First-principles data

a-SiO$_{2}$ (4.1 OH/nm²), reaction O-[C3H9Si]* + InMe3 → O-InMe2* + [C3H9Si]Me (InMe3 = trimethylindium) at a full inhibitor layer of (dimethylamino)trimethylsilane (bound by SiMe3(NMe2) + H* → SiC3H9* + C2H7N; 2.8 per nm²), surface cell area 1.45 nm² by r2SCAN+rVV10 (remark: one patch of a glass that a learned potential made; the slab has a lower form) -> Bader charge of the reacting O atom at the transition state -1.64 e, Bader charge of the reacting Si atom at the transition state 2.90 e, Bader charge of the reacting In atom at the transition state 1.38 e, Bader charge of the reacting C atom at the transition state -0.54 e